DFT results

compound  symmetry  case  method  remark  result
(101)-oriented KFe2As2 surface  #139  film 3.6 angstroms in thickness  GGA-PBE  -  spin polarisation near the Fermi level -74.09 %; largest spin moment on one atom 2.157 μB
Ta2VB6  #166  Fe replacing vanadium, substitution level 1/4  r²SCAN  doubtful  spin polarisation near the Fermi level 11.05 %; net spin moment of the cell 7.244 μB
bcc Fe  Im-3m  (111) surface, 7.2 Å film  GGA-PBEsol  -  spin polarisation near the Fermi level 8.10 %; largest spin moment on one atom 2.717 μB
VSnSe3S  -  ultrathin sheet  GGA-PBEsol  -  spin polarisation near the Fermi level 21.38 %; largest spin moment on one atom 0.451 μB
BaMn2Sb2  I4/mmm  (101) surface, 8.4 Å film  GGA-PBEsol  not the ground state  spin polarisation near the Fermi level -0.23 %; largest spin moment on one atom 2.527 μB
(001)-oriented Cu2MnSn surface  #63  film 4.3 angstroms in thickness  r²SCAN  doubtful  spin polarisation near the Fermi level 18.13 %
(101)-oriented BaCr2As2 surface  #139  film 3.8 angstroms in thickness  GGA-PBEsol  not the ground state; doubtful  spin polarisation near the Fermi level 53.17 %
(110)-oriented L10 NiFe surface  #123  film 10.5 angstroms in thickness  GGA-PBEsol  doubtful  spin polarisation near the Fermi level -60.62 %
(100)-oriented HfVO4 surface  #113  film 7.0 angstroms in thickness  WC  doubtful: differences from other cells or methods may come from unequal k-meshes, smearings or other settings  spin polarisation near the Fermi level 99.86 %
YTiO3  #161  -  GGA-PBEsol  doubtful: the average over energy may be far from the value at the Fermi level itself, and can even change the other way  spin polarisation near the Fermi level 70.24 %
FeSe  -  As replacing Se in a sheet, doped with 25% arsenic  GGA-PBEsol  -  spin polarisation near the Fermi level -33.10 %
CoAg  P-6m2  (11-20) surface, 9.5 Å film  GGA-PBE  -  spin polarisation near the Fermi level -76.66 %; largest spin moment on one atom 1.860 μB
YCu2Er  #225  Zn replacing Cu, substitution level 1/16  r²SCAN  -  spin polarisation near the Fermi level -38.91 %; largest spin moment on one atom 2.861 μB
MnCoSn2  #225  Pb replacing Sn, doped with 25% lead  GGA-PBEsol  not the ground state  spin polarisation near the Fermi level -50.28 %; net spin moment of the cell 6.917 μB
CrSn2  -  (0001)-cut slab, thickness ≈ 7 Å  GGA-PBE  doubtful  spin polarisation near the Fermi level -8.03 %
Ti3VO8  #65  neutral missing O atom (site 2 of 3), 24-atom supercell  GGA-PBEsol  doubtful: the average over energy may be far from the value at the Fermi level itself, and can even change the other way  spin polarisation near the Fermi level 67.22 %